Simulation summary

Formula	Symmetry	Case	Theory	Remark	Result
IrTi3Si4	Pmc2_1, orthorhombic	neutral Ti-site vacancy (V_Ti) (site 3 of 3), 32 atoms per supercell	DFT-LDA	-	density of states within about 0.4 eV of the Fermi level 0.571 states/eV per atom
ZnSiN2	P3m1, trigonal	substitutional Ga impurity at the Zn site (Ga_Zn), 1/9 substitution	DFT (PBEsol)	doubtful	net spin moment of the cell 0.003 μB; largest spin moment on one atom 0.000 μB
Li4NF	I41/a	(001) surface, 4.9 Å film	hybrid DFT (HSE06)	-	electron affinity 1.50 eV
ordered GeTe0.75S0.25	R3m, rhombohedral	-	MACE-MPA-0 (machine-learned potential)	-	elastic Debye temperature 187.5 K
YScO3	P3m1	-	MACE-MPA-0 (machine-learned potential)	-	energy of formation -3.59 eV per atom
pyrite-type NiS2	Pa-3, cubic	substitutional Pt impurity at the Ni site (Pt_Ni), 1/8 substitution	DFT (PBEsol)	-	density of states within about 0.4 eV of the Fermi level 0.696 states/eV per atom; net spin moment of the cell 0.003 μB; largest spin moment on one atom 0.056 μB
L12 Pt3Pd	-	substitutional Cd impurity at the Pd site (Cd_Pd), with 25% cadmium	DFT (PBE)	-	lattice constant a 3.978 Å; mean distance from the doped site to its 12 nearest neighbours 2.833 Å; change in volume per atom 1.552 %
Sc6InAlN8	Pmmm	neutral Sc vacancy (site 1 of 3), 32-atom cell	DFT (PBE)	doubtful: the moment doesn't fit the electron count, so bands are partly filled on this k-mesh	calculated widest gap near the Fermi level 0.477 eV; calculated gap between filled and empty levels 0.000 eV
ordered Li2Se0.25S0.75	Pm-3m, cubic	-	PBE+D3(BJ)	doubtful: it includes the strain energy of another functional's geometry	energy of mixing from Li2Se and Li2S in the Fm-3m structure 5.315 meV/atom
ordered Co2Si0.5Ge0.5(010) surface	P2_1/m, monoclinic	3.7-Å-thick slab	DFT (PBEsol)	-	surface energy 2.25 J/m²
ordered Cs0.75K0.25NaSe	P-43m, cubic	-	DFT (r2SCAN)	-	hole mass (harmonic mean over directions) 1.948 m_e; highest zone-centre vibration of the computed cell 150.9 cm⁻¹
clinosafflorite (CoAs2)	-	(010) surface, 5.8-Å-thick slab	DFT (PBEsol)	-	electron affinity 4.69 eV
1T-HfS2	P-3m1	sheet, 3 layers	DFT (r2SCAN)	-	electron affinity 5.13 eV
Na2BaS2(11-20) surface	P-3m1, trigonal	9.1-Å-thick slab	DFT (PBE)	doubtful: it includes the strain energy of another functional's geometry	surface energy 0.51 J/m²
ZnTi2Si(110) surface	Pmmm, orthorhombic	4.5-Å-thick slab	DFT (PBE)	-	density of states within about 0.2 eV of the Fermi level 1.198 states/eV per atom
FeB-type TiSi(010) surface	-	3.6-Å-thick slab	DFT (r2SCAN)	-	work function 4.33 eV